First-principles data

Task: estimate the the study of adsorption in HSE06+D4 (starting from r2SCAN's structures) result for a (112)-oriented surface of PrPaO4 (I4_1/amd).
Answer: E_ads of CO (HSE06+D4) -0.33 eV

Task: estimate the r2SCAN+U result for BaEr2NiO5 (Immm).
Answer: formation energy -3.18 eV/atom

Q: What does r²SCAN give for a (30-1)-oriented surface of TiV4W (C2/m)?
A: The surface energy per unit area is 2.69 J m-2.

Q: What does r2SCAN+rVV10 give for TiAuAl2 (P4/mmm)?
A: The volume per atom is 15.6 Å³ per atom.

Q: What does derived from r2SCAN, and from the RPA on the lowest face (on RPBE's orbitals, with r2SCAN's relaxation) give for tetragonal Pt2Si?
A: The product of shear modulus and interatomic spacing divided by the surface energy in the random phase approximation is 11.3.

Q: What does r2SCAN+rVV10 give for AgZn2AlO4 (Pmn2_1)?
A: The magnetization M is 0.00 μB/atom.

Task: estimate the r²SCAN result for a (010)-oriented surface of Ag2S3 (Fdd2) (remark: perhaps lowered by a distortion).
Answer: surface energy per unit area 0.21 J m-2

Task: estimate the r²SCAN result for a (102)-oriented surface of CdIn2GeAs4 (I-42m) (remark: on (102), next to As and In).
Answer: r2SCAN activation energy for dissociation of adsorbed H2 0.69 eV, r2SCAN activation energy for H2 dissociation from the gas phase 0.638 eV, r2SCAN energy of H2 fragments coadsorbed on neighboring sites -0.08 eV and r2SCAN saddle-point energy for H2 dissociation 0.64 eV

Q: What does r2SCAN+rVV10 give for Ca2FeRuB2 (P-4m2)?
A: The volume per atom is 18.8 Å³ per atom.

Q: What does PBEsol give for Tb16FeP15 (Im-3m)?
A: The volume per atom is 22.3 Å³ per atom.

Task: estimate the HSE06 result for Zn8NiSc15O32 (C2/m).
Answer: volume per atom 11.8 Å³ per atom

Q: What does r²SCAN give for MgTiF6 (R-3)?
A: The volume per atom is 13.2 Å³ per atom.

Q: What does r²SCAN give for RbAsO2 (Pbcm)?
A: The calculated bandgap energy is 4.30 eV.

Q: What does r²SCAN give for a (011)-oriented surface of Ca3Au4Ga4 (Immm)?
A: The surface energy per unit area is 0.84 J m-2.

Q: What does DD-r2SCANH with spin-orbit coupling give for N2SeS2O2 (C2/c)?
A: The calculated bandgap energy is 3.18 eV.

Task: estimate the r2SCAN+rVV10 result for Ag3In2(PO4)3 (C2/c).
Answer: volume per atom 12.1 Å³ per atom